According to DFT (PBE), Hg1 Se1 Te1 Zn1 (R3m, rhombohedral) has a formation energy of -0.34 eV per atom.

At the r2SCAN meta-GGA level, tin disulfide (SnS2) (I-42d, tetragonal) shows a formation energy of -0.43 eV per atom. Measurements on SnS2 (berndtite, P-3m1) find a formation enthalpy of -40 kcal/mol.

At the DFT-LDA level, Hf1 Pt1 S4 (P2/m, monoclinic) shows a formation energy of -1.12 eV per atom.

According to r²SCAN+D3(BJ), Mo1 S4 Ti1 (P-6m2, hexagonal) has a formation energy of -1.23 eV per atom.